Computed values

Crystal; Space group; Case; Functional; Remark; Principal ¹⁷⁷Hf hyperfine value (smallest in size) [MHz]; Principal ¹⁷⁷Hf hyperfine value (middle in size) [MHz]; Principal ¹⁷⁷Hf hyperfine value (largest in size) [MHz]
monoclinic hafnium dioxide; #14; aluminum–nitrogen defect pair (Al_{Hf}–N_{O}), charge +3, spin 1/2, on the O site with 3 Hf at a mean 2.08 Å, about C1 symmetry, nucleus: Hf with 6 O at 2.00 to 2.24 Å and 1 N at 2.84 Å, 2.84 Å from the atom with the most spin; DFT-HSE06; the isotropic part lacks core polarization; 1.09; -3.51; -4.90